Calculated properties

compound & space group & method & enthalpy of formation [eV per atom] \\
\hline
ZnCdCl4 & No. 12 & BLYP+D3 & -1.47 \\
Ag5LaBa2Te6 & No. 12 & PBEsol & -0.82 \\
WTaS4 & No. 8 & optB88-vdW & -1.20 \\
Mo4Se3 & No. 166 & PBE+D3(BJ) & 0.07 \\